formula, case, theory, remark, result
amorphous Si3N4 with surface densities of 4.3 NH2 and 4.3 NH per nm², "reaction C2H3O2* + H* → CH4 + CO2* at a full inhibitor layer of acetic acid (bound by AcOH + NH2* → C2H3O2* + NH3; 4.3 per nm²), 1.16 nm² surface unit cell", transition-state theory on HSE06-D3(BJ)//r2SCAN+rVV10, r2SCAN+rVV10 missed its lab check on layers' densities and losses; its edge-sharing tetrahedra may be unusually reactive; one patch of a glass that a learned potential made; the loss may only thin the layer; the slab has a lower form; with estimated vibrations, "log₁₀ of the net reaction rate per surface site (s⁻¹) at 150 °C, side reactions ignored -32.8; log₁₀ of the net reaction rate per surface site (s⁻¹) at 250 °C, side reactions ignored -24.1; log₁₀ of the net reaction rate per surface site (s⁻¹) at 350 °C, side reactions ignored -18.1; log₁₀ of the net reaction rate per surface site (s⁻¹) at 450 °C, side reactions ignored -13.7"
amorphous Al2O3 with 7.2 OH/nm², "reaction Mo(CO)6 → Mo(CO)5* + CO at a full inhibitor layer of pivalic acid (bound by tBuCOOH + OH* → C5H9O2* + H2O; 3.6 per nm²), less one molecule per cell,, in-plane cell area 1.11 nm², pressure of the gas 10 Pa", transition-state theory on optB88-vdW//r2SCAN+rVV10, not checked against measurements; one patch of a glass that a learned potential made; the slab has a lower form; with estimated vibrations, "log₁₀ of the net reaction rate per surface site (s⁻¹) at 150 °C, side reactions ignored -15.9; log₁₀ of the net reaction rate per surface site (s⁻¹) at 250 °C, side reactions ignored -12.9; log₁₀ of the net reaction rate per surface site (s⁻¹) at 350 °C, side reactions ignored -10.9"